Q: What does r2SCAN+U give for trigonal ErNiNpO<sub>6</sub> in P-31c (remark: 4f levels left out)?
A: The formation energy with spin-orbit coupling is -2.823 eV/atom.

Q: What does r²SCAN give for Ba2HoPaO6 in Fm-3m (remark: 4f levels left out)?
A: The formation energy with spin-orbit coupling is -3.645 eV/atom.

Q: What does r2SCAN+rVV10 give for monoclinic Tl<sub>3</sub>Nd<sub>2</sub>NpS<sub>6</sub> in C2/m (remark: 4f levels left out)?
A: The formation energy with spin-orbit coupling is -1.566 eV/atom.

Q: What does r2SCAN+rVV10 give for Rb3Sm3US8 in R-3m (remark: 4f levels left out)?
A: The formation energy with spin-orbit coupling is -2.074 eV/atom.

Task: estimate the r²SCAN result for monoclinic Sr<sub>2</sub>TbPaO<sub>6</sub> in P2<sub>1</sub>/c (remark: 4f levels left out).
Answer: formation energy with spin-orbit coupling -3.653 eV/atom